Calculations on the reaction [CHO2]* + Ru(tmm)(CO)3 → [CHO2]Ru(tmm)(CO)2* + CO (Ru(tmm)(CO)3 = tricarbonyl(trimethylenemethane)ruthenium) at a full inhibitor layer of HCOOH (bound by HCOOH → CHO2* + ½ H2; 6.7 per nm²) on clean (111) surface of copper (1.48 nm² cell) with optB88-vdW//r²SCAN+rVV10 (remark: not checked against measurements) yield a reaction energy (from the separated reactants to the adsorbed products) of 0.45 eV and a reaction energy (from the separated reactants to the separated products) of 0.70 eV.
Calculations on the reaction F* + MoCl5 → Cl* + MoFCl4 on amorphous Al₂O₃ bearing 7.2 fluorine atoms per square nanometer (1.11 nm² cell, gas at 10 Pa) with transition-state theory on optB88-vdW//r²SCAN+rVV10 (remark: not checked against measurements; one patch of a glass that a learned potential made; other bonds change too; the slab has a lower form; with estimated vibrations) yield a Arrhenius activation energy of desorption of the gaseous product (250 °C) of 2.55 eV and a log10 of the rate constant of desorption of the gaseous product in s⁻¹ (250 °C) of -7.5.
Calculations on the reaction C8H11O2Si* + H2O → C8H12O3Si + H* at a full inhibitor layer of trimethoxy(phenyl)silane (bound by SiPh(OMe)3 + H* → SiC8H11O2* + CH4O; 2.5 per nm²) on amorphous HfO₂ with 6.7 OH/nm² (1.19 nm² cell, gas at 10 Pa) with transition-state theory on r²SCAN+rVV10 (remark: this method missed its lab check on layers' densities and losses; a higher saddle may lie on the way; one patch of a glass that a learned potential made; with estimated vibrations) yield a log10 of the prefactor of the reaction from the adsorbed state in s⁻¹ (250 °C) of 15.3 and a log10 of the rate constant of the reaction from the adsorbed state in s⁻¹ (250 °C) of -0.4.
With optB88-vdW//r²SCAN+rVV10, we obtain for the reaction O-H* + HfCl4 → O-HfCl3* + HCl at a full inhibitor layer of bis(dimethylamino)dimethylsilane (bound by SiMe2(NMe2)2 + H* → SiC4H12N* + C2H7N; 2.0 per nm²), less one molecule per cell, on amorphous MoO₃ with 4.1 × 10¹⁴ OH/cm² (model of Mo native oxide) (1.46 nm² cell) (remark: not checked against measurements; an unconfirmed saddle; one patch of a glass that a learned potential made) a transition-state energy (relative to the separated reactants) of -0.74 eV, an activation barrier (from the adsorbed state) of 0.53 eV and a shift of the transition-state energy by the inhibitor (inhibited less uninhibited surface, each at its best site) of -0.08 eV.
Calculations on the reaction RuO4 → RuO3* + O* at a full inhibitor layer of 1-hexyne (bound by BuCCH → C6H9* + ½ H2; 5.6 per nm²), less one molecule per cell, on bare TiN(100) (1.78 nm² cell) with rev-vdW-DF2//r²SCAN+rVV10 (remark: not checked against measurements; a surface atom is drawn up, over an unknown barrier; its electronic state is in doubt; the inhibitors move aside, over an unknown barrier; the top may be a constrained point on the way into the layer; the top of the way in, as none of the reaction's own was located) yield a transition-state energy (relative to the separated reactants) of -0.47 eV and a shift of the transition-state energy by the inhibitor (inhibited less uninhibited surface, each at its best site) of 5.15 eV.
With transition-state theory on optB88-vdW//r²SCAN+rVV10, we obtain for MoCl5 adsorbed on a full inhibitor layer of (dimethylamino)trimethylsilane (bound by SiMe3(NMe2) → SiC3H9* + C2H6N*; 1.1 per nm²), less one molecule per cell, on Ru(0001) with O adatoms occupying 25% of the hcp hollow sites in a (2×2) array (1.76 nm² cell, gas at 10 Pa) (remark: not checked against measurements; with estimated vibrations) a log10 of the equilibrium fractional coverage by the intact molecule, ignoring reactions (400 °C) of 0.0.
Calculations on the reaction Ir(MeCp)(chd) → Ir(MeCp)* + chd (Ir(MeCp)(chd) = (1,3-cyclohexadiene)(methylcyclopentadienyl)iridium) on amorphous SiO2 with 4.1 OH per nm² (1.45 nm² cell, gas at 10 Pa) with transition-state theory on rev-vdW-DF2//r²SCAN+rVV10 (remark: this method missed its lab check on sticking probabilities; one patch of a glass that a learned potential made; the adsorbed product is no minimum; the products lie above the transition state; the slab has a lower form; with estimated vibrations) yield a log10 of the net rate per site in s⁻¹, ignoring competing reactions (150 °C) of -32.5, a log10 of the net rate per site in s⁻¹, ignoring competing reactions (250 °C) of -25.5, a log10 of the net rate per site in s⁻¹, ignoring competing reactions (350 °C) of -20.8 and a log10 of the net rate per site in s⁻¹, ignoring competing reactions (450 °C) of -17.4.
With transition-state theory on r²SCAN+rVV10, we obtain for the reaction Hf(NMe2)4 → Hf(NMe2)3* + NMe2* (Hf(NMe2)4 = tetrakis(dimethylamido)hafnium) at a full inhibitor layer of aniline (bound by aniline → C6H6N* + ½ H2; 3.9 per nm²) on distorted bare cubic TaN(100) surface (1.54 nm² cell, gas at 10 Pa) (remark: not checked against measurements; a structure isn't fully relaxed; from a constrained structure, not a true saddle; its electronic state is in doubt; the final products' energy is unknown; the ideal slab's distortion is peculiar to this cell; with estimated vibrations) a log10 of the net rate per site in s⁻¹, ignoring competing reactions (150 °C) of -47.3, a log10 of the net rate per site in s⁻¹, ignoring competing reactions (250 °C) of -39.6 and a log10 of the net rate per site in s⁻¹, ignoring competing reactions (350 °C) of -34.3.
With r²SCAN+rVV10, we obtain for the reaction Ge-H* + SiH3Cl → Ge-Cl* + SiH4 on H-covered Si₀.₅Ge₀.₅(100)-(2×1) in which both atoms of every dimer carry one H each (1.22 nm² cell) (remark: this method missed its lab check on barriers; one random arrangement of the alloy) an activation barrier (from the adsorbed state) of 1.58 eV and a transition-state energy (relative to the separated reactants) of 1.31 eV.
With HSE06-D3(BJ)//r²SCAN+rVV10, we obtain for the reaction O-H* + Ru(tmm)(CO)3 → O-Ru(CO)3(tmm·H)* (Ru(tmm)(CO)3 = tricarbonyl(trimethylenemethane)ruthenium) at a full inhibitor layer of aniline (bound by aniline + OH* → C6H6N* + H2O; 4.3 per nm²), less one molecule per cell, on amorphous InGaZnO₄ with 6.9 OH/nm² (1.16 nm² cell) (remark: not checked against measurements; one patch of a glass that a learned potential made; other bonds change too; the slab has a lower form) a reaction energy (from the separated reactants to the adsorbed products) of 0.36 eV.
With transition-state theory on HSE06-D3(BJ)//r²SCAN+rVV10, we obtain for the reaction Mo(PhEt)2 → Mo(PhEt)* + PhEt (Mo(PhEt)2 = bis(ethylbenzene)molybdenum) on Si(100)-(2×1) with two Cl per dimer, one on each dimer atom (1.18 nm² cell, gas at 10 Pa) (remark: r2SCAN+rVV10 missed its lab check on sticking probabilities; a lower path may exist; a structure isn't fully relaxed; from a constrained structure, not a true saddle; its electronic state is in doubt; with estimated vibrations) a log10 of the reaction probability per collision (250 °C) of -20.8.
Calculations on the reaction C4H9O3P* + H* → C4H10 + O3P* at a full inhibitor layer of butylphosphonic acid (bound by BuPO3H2 → PC4H10O3* + H*; 2.8 per nm²) on OH-terminated wz-CoO(0001), 5.7 bridge-bonded OH per nm², a model for cobalt's native oxide (1.40 nm² cell) with optB88-vdW//r²SCAN+rVV10 (remark: r2SCAN+rVV10 missed its lab check on layers' densities and losses; a product that is written as adsorbed lies loose; other bonds change too; this method nearly closes the oxide's gap) yield a reaction energy (to the adsorbed products) of 1.23 eV, a reaction energy (to the separated products) of 1.87 eV and a desorption energy of the gaseous product of 0.64 eV.
With rev-vdW-DF2//r²SCAN+rVV10, we obtain for the reaction C3H9Si* → CH3* + C2H6Si* at a full inhibitor layer of chlorotrimethylsilane (bound by SiMe3Cl → SiC3H9* + Cl*; 2.0 per nm²) on clean (110) surface of molybdenum (1.54 nm² cell) (remark: r2SCAN+rVV10 missed its lab check on layers' densities and losses) an activation barrier of 0.40 eV.
Calculations on the reaction HfCl4 → HfCl3* + Cl* at a full inhibitor layer of aniline (bound by aniline → C6H6N* + ½ H2; 2.4 per nm²) on clean (110) surface of tantalum (1.23 nm² cell, gas at 10 Pa) with transition-state theory on optB88-vdW//r²SCAN+rVV10 (remark: not checked against measurements; an unconfirmed saddle; the product can fall back, so it assumes a further step that takes 1 s; with estimated vibrations) yield a log10 of the net rate per site in s⁻¹, ignoring competing reactions (150 °C) of -6.2, a log10 of the net rate per site in s⁻¹, ignoring competing reactions (250 °C) of -7.5 and a log10 of the net rate per site in s⁻¹, ignoring competing reactions (350 °C) of -8.4.
With transition-state theory on optB88-vdW//r²SCAN+rVV10, we obtain for tetrakis(dimethylamido)hafnium adsorbed on a full inhibitor layer of pyridine (bound by pyridine → pyridine*; 1.9 per nm²) on disordered RuO2 layer on Ru(0001), with 3.8 OH per nm² (a model of ruthenium's native oxide) (1.57 nm² cell) (remark: not checked against measurements; its electronic state is in doubt; one patch of a glass that a learned potential made; the reference layer relaxed to a lower form; with estimated vibrations) a Arrhenius activation energy of molecular desorption (250 °C) of 1.61 eV, a log10 of the rate constant of molecular desorption in s⁻¹ (150 °C) of 3.1, a log10 of the rate constant of molecular desorption in s⁻¹ (250 °C) of 6.7 and a log10 of the rate constant of molecular desorption in s⁻¹ (350 °C) of 9.2.
Calculations on the reaction [C4H9S]* + Zr(NMe2)4 → NMe2* + [C4H9S]Zr(NMe2)3 (Zr(NMe2)4 = tetrakis(dimethylamido)zirconium) at a full inhibitor layer of butanethiol (bound by BuSH + OH* → C4H9S* + H2O; 3.0 per nm²) on hydroxylated m-ZrO₂(-111) with 4.5 × 10¹⁴ bridging OH/cm² (1.33 nm² cell, gas at 10 Pa) with transition-state theory on rev-vdW-DF2//r²SCAN+rVV10 (remark: not checked against measurements; no saddle was found; the adsorbed product is only the whole precursor, with a bridging ligand; the products lie above the transition state; with estimated vibrations) yield a log10 of the net rate per site in s⁻¹, ignoring competing reactions (150 °C) of -4.8, a log10 of the net rate per site in s⁻¹, ignoring competing reactions (250 °C) of -3.2 and a log10 of the net rate per site in s⁻¹, ignoring competing reactions (350 °C) of -2.1.